Computed values

* Ti2Nb2C3 [C2/m]: MVS calculated electronic band gap 0.00 eV
* Ge2InGaBi2Se2 [P3m1], 1 + 1 superlattice: PBEsol+D3 (remark: doubtful: the result may owe much to the strain of another method's geometry) calculated electronic band gap 0.35 eV
* Mn4BC [Pbcm], 2 + 2 superlattice: r2SCAN calculated electronic band gap 0.00 eV
* monoclinic PbSSe [P2/m, monoclinic], 1:1 superlattice: QSGW calculated electronic band gap 0.97 eV
* tetragonal BCuSSe [P-4, tetragonal], 2:2 superlattice: GW (G0W0 from r2SCAN) calculated electronic band gap 2.23 eV
* orthorhombic CaO₃Sn [Cmcm, orthorhombic]: DD-RSH-CAM calculated electronic band gap 5.87 eV [experiment: CaO3Sn (orthorhombic perovskite): band gap 4.4 eV]
* orthorhombic InNbO₄ [Cmcm, orthorhombic]: B3LYP calculated electronic band gap 5.24 eV
* rhombohedral ordered Al₀.₅Ga₀.₅N [R3m, rhombohedral], 1:1 superlattice: DD-r2SCANH calculated electronic band gap 4.62 eV